Simulation summary

crystal & system & theory & remark & core-level Mo 3d5/2 binding energy (from the Fermi level, calibrated to one measured line) [eV] & core-level Mo 3d5/2 binding-energy shift (relative to the substrate's own line) [eV] & initial-state part of the Mo 3d5/2 shift (relative to the substrate's own line) [eV] & final-state (screening) part of the Mo 3d5/2 shift (relative to the substrate's own line) [eV] \\
\hline
p(2×1)-O/Mo(110) (0.5 ML, threefold hollow) & surface Mo atom (bonded to O and 10 Mo, and to 2 O of the adsorbate; 1.1 Å below the adsorbate-free surface's top heavy atom; one of 3 alike) beside intact adsorbed RuO4, surface concentration Γ = 0.89 nm⁻² & r²SCAN ΔSCF on r²SCAN+rVV10 geometries & its lab check passed, but had no case like this; partly dissociated, with a bond stretched by over 18%; at best metastable, as a reacted form is lower; a bond of the surface opens & 228.43 & 0.54 & 0.69 & -0.15 \\